First-principles data

| crystal | case | functional | remark | dissociation energy at 0 K [eV] |
|---|---|---|---|---|
| gas-phase dissociation c-C5HF7⁺ → C5HF6⁺ (SMILES F[C]1C(F)=CC(F)(F)C1(F)F) + F | parent molecule: 1,3,3,4,4,5,5-heptafluorocyclopentene | ωB97M-V//ωB97X-D3(BJ) | not checked against measurements | 2.18 |
| the gas-phase dissociation As(SiMe3)Cl2⁺ → AsCl2⁺ + SiMe3 | - | ωB97M-V//ωB97X-D3(BJ) | not checked against measurements | 3.19 |